First-principles data

crystal, system, functional, shortest bond from adsorbate Al to surface Ni [Å], shortest bond from adsorbate Al to surface Al [Å], shortest bond from adsorbate H to surface Ni [Å], Al-C bond length within the adsorbate [Å], C-H bond length within the adsorbate [Å], Al-H bond length within the adsorbate [Å]
AlH(CH3) adsorbed on Al/Ni-terminated NiAl(110) precovered with 3.2 CH2CHCH2 per nm², 0.94 nm² cell, rev-vdW-DF2, 2.32, 2.79, 1.58, 1.97, 1.10, 1.82